First-principles data

Q: What does HSE06 hybrid DFT give for a TiW$_{2}$(110) slab (I4/mmm) (11.1 Å thick) (remark: doubtful: it includes the strain energy of another functional's geometry)?
A: The surface energy γ is 2.86 J/m2.

Q: What does DFT-LDA give for the (111) surface of Ti3Sb (Pm-3m) (4.7 Å film)?
A: The N(E) within ~0.2 eV of E$_{F}$ is 1.626 states/eV per atom.

Q: What does r²SCAN+SOC give for a Zn dopant on a Ga site (Zn$_{\mathrm{Ga}}$) (site 3 of 3) in AlAs$_{2}$Ga$_{3}$Sb$_{2}$ (Pm) (1 in every 12 substituted) (remark: doubtful: it includes the strain energy of another functional's geometry)?
A: The substitutional energy is 0.47 eV.

Task: estimate the r2SCAN meta-GGA result for alpha-Ti.
Answer: cell length a 2.933 angstrom and cell length c 4.649 angstrom
As measured, it has a = 2.95, c = 4.72 Å.

Task: estimate the PET-OMat-S (machine-learned potential) result for AuLiS$_{2}$ (C2/m).
Answer: B$_{0}$ 37 GPa

Task: estimate the r2SCAN meta-GGA result for a CaGa$_{2}$Pt(001) slab (Cmcm) (10.4 Å thick).
Answer: surface energy γ 1.14 J/m2

Q: What does HSE06 hybrid DFT give for a Cu$_{2}$GaTi(110) slab (Fm$\bar{3}$m) (8.4 Å thick)?
A: The vacuum work function is 4.67 eV.

Task: estimate the HSE06 hybrid DFT result for Cu$_{2}$Ga$_{2}$Se$_{3}$Te (C2).
Answer: calculated largest E$_{g}$ near the Fermi energy 1.328 eV and calculated E$_{gap}$ (HOMO-LUMO) 1.328 eV

Task: estimate the DFT (PBEsol) result for the (110) surface of FeCoPt (I4mm) (3.8 Å film).
Answer: average distance from each atom to its closest neighbor 2.382 angstrom, slab thickness between the outermost nuclei 1.902 angstrom and minimum atomic pair distance r$_{min}$ 2.308 angstrom

Q: What does mBEEF give for B substituting for C (site 1 of 3) in Ag2CO3 (P-6) (1 in 6) (remark: doubtful: it includes the strain energy of another functional's geometry)?
A: The substitutional energy is -2.08 eV.

Q: What does HSE06 hybrid DFT give for the (010) surface of Ba2AuCu (Amm2) (9.1 Å film) (remark: doubtful)?
A: The N(E) within ~0.2 eV of E$_{F}$ is 0.681 states/eV per atom.

Task: estimate the r2SCAN meta-GGA result for a neutral In vacancy (site 3 of 3) in In6AlP7 (Cm) (28-atom cell, from the pure elements).
Answer: defect formation enthalpy ΔH$_{f}$ 4.86 eV